DFT results

We ran PBE on Rb₂K₂OBr₂ (Imm2) and found that its formation energy is -1.5 eV/atom. We ran PBE on TaSiAs (100) (P4/nmm) (5.3 Å thick) and found that its mean distance to the nearest neighbour is 2.604 Å, its distance between the film's outermost nuclei is 3.528 Å and its shortest distance between two atoms is 2.492 Å. We ran PBEsol on a (001) thin film of ordered W₀.₅Mo₀.₅ (thickness ≈ 10 Å, indexed as {211} in the underlying cubic cell, Nb substituted for the outermost W) and found that its mean distance to the nearest neighbour is 2.644 Å, its height between the outermost atoms is 8.780 Å and its distance from a replaced site to the nearest atom of the rest of the film is 2.596 Å. We ran PET-OMat-S (machine-learned potential) on SnGeSb₄Te₈ (P2/m) and found that its volume is 31 Å³/atom. We ran PBEsol on a (110) film of CoAl (about 8 Å thick) and found that its lattice constant a is 2.830 Å, its lattice constant b is 4.002 Å, its mean distance to the nearest neighbour is 2.412 Å and its height between the outermost atoms is 6.174 Å. We ran PBEsol on ScCu3In2O6 (C2/m) and found that its bulk modulus is 137 GPa. When orthorhombic platinum silicide (010) (Pnma) (3.6 Å thick) is calculated with PBE+rVV10L (remark: doubtful: it includes the strain energy of another functional's geometry), the surface energy is 1.4 J/m2. When the (010) surface of SnGeS2 (Cm) (5.8 Å film) is calculated with PBEsol, the surface energy is 0.4 J/m2.